When monoclinic YSc2O4 (space group Pm) is calculated with DFT (r2SCAN), the formation energy per atom is -3.62 eV per atom.

We ran DFT (r2SCAN) on Sc5As4Te (space group Immm) and found that its magnetic moment is 0.00 μ_B/atom.

When rhombohedral Sb2TeSe2 (space group R-3m) is calculated with r²SCAN+rVV10, the magnetic moment is 0.00 μ_B/atom.

When half-Heusler LiCaP (space group F-43m) is calculated with DFT (r2SCAN), the density ρ is 1.90 g/cm³, the ΔE vs. competing phases is 90 meV atom⁻¹ and the cohesive energy per atom is 3.46 eV per atom.